{"compound": "2H-aluminum nitride", "system": "Sr substituting for Al (SrAl), charge 0, spin 1/2, about Cs symmetry, nucleus: Al with 4 N at 1.87 to 1.90 Å, 4.48 Å from the atom with the most spin, mean of 2 alike", "method": "HSE06", "²⁷Al C_Q [MHz]": -2.83, "η_Q": 0.63, "spin density integrated over the atom's Voronoi cell [electrons]": 0.005, "net p-electron spin within the atom's projector augmented-wave sphere [electrons]": 0.003, "integrated d spin density inside the atomic PAW sphere [electrons]": 0.002}